| Compound | Symmetry | System | Theory | Remark | Result | observed |
|---|---|---|---|---|---|---|
| ordered InSb0.25As0.75 | P3m1 | biaxial ε∥ = -1.6%, (0001) plane | DFT-PBE | - | volume 31 Å³ per atom | - |
| AlGaInSb3 | Imm2 | biaxial ε∥ = +2%, (100) plane | PET-OMat-S (machine-learned potential) | without LO-TO splitting | highest zone-center phonon 298 cm⁻¹ | - |
| Al2GaBSb4 | P3m1 | - | DFT-PBEsol | - | density of states within about 0.2 eV of the Fermi level 0.055 states/eV per atom | - |
| SnWGe2O8 | P2/m | - | DFT-PBE | - | volume 11 Å³ per atom | - |
| W3Ta | Ama2 | - | DFT-PBE | - | density of states within about 0.2 eV of the Fermi level 0.644 states/eV per atom | - |
| Se | P3121 | - | PBE+D3 | - | bulk modulus 20 GPa | bulk modulus 9.27 GPa (hexagonal, piston displacement) |
| ordered Cd0.5Zn0.5Se | P3m1 | - | PW91 | without LO-TO splitting | highest zone-center phonon 206 cm⁻¹ | - |
| B2NP | P3m1 | uniaxial strain ∥ [0001]: +2% | PW91 | - | calculated smallest direct gap 0.814 eV | - |
| alpha-BeCl2 | Ibam | - | r2SCAN+D3(BJ) | without LO-TO splitting | highest zone-center phonon 696 cm⁻¹ | - |
| ordered GaAs0.25Sb0.75 | P-4m2 | - | PET-MAD-S 1.6 (machine-learned potential) | - | formation energy -0.3 eV per atom | - |
| V3Ta2Si | P63/mmc | - | PET-OMat-S (machine-learned potential) | - | formation energy -0.3 eV per atom | - |
| SnIn3Au4 | Pmm2 | uniaxial strain ∥ [001]: -1.2% | r2SCAN+rVV10 | doubtful | energy relative to the unstrained cell 0.684 meV/atom | - |